Calculated properties

crystal, symmetry, theory, average volume per atom [Å³/atom]
CuAgAu2Ga4O8, C2/m, PBE0+SOC, 12
MgYSc, P4/nmm, PET-MAD-S 1.6 (machine-learned potential), 27
RaAg2SiSe4, I222, PBEsol, 26
NbWO4, I41md, r2SCAN+rVV10, 11
In4AlP3Sb2, Imm2, PET-MAD-S 1.6 (machine-learned potential), 28
Ti3VRu2Si4, Amm2, PET-OMat-S (machine-learned potential), 14
BaIr, P63/mmc, r²SCAN, 30
CaTlSbCl6, P312, r²SCAN, 32